DFT results

r2SCAN+rVV10 gives CsDyS$_{2}$ [P6$_{3}$/mmc, hexagonal] (evaluated at temperature T = 300 K) a cutoff frequency for 50% of the phonon heat transport in 100 nm grains of 60 cm⁻¹ and a cutoff frequency for 90% of the phonon heat transport in 100 nm grains of 114 cm⁻¹.
r2SCAN+U predicts that Ca$_{2}$YMoO$_{6}$ [P2$_{1}$/c, monoclinic] has a 1D u$_{rms}$(Ca) at 298 K of 0.090 Å, a 1D u$_{rms}$(Y) at 298 K of 0.067 Å, a 1D u$_{rms}$(Mo) at 298 K of 0.058 Å and a 1D u$_{rms}$(O) at 298 K of 0.091 Å.